Simulation summary

With GGA-PBEsol, we obtain for In₅Al₂Sb₇ (R3m) an enthalpy of formation of -0.07 eV per atom.
With LDA, we obtain for SrGeS₂ (R-3m) a theoretical band gap Eg of 1.56 eV.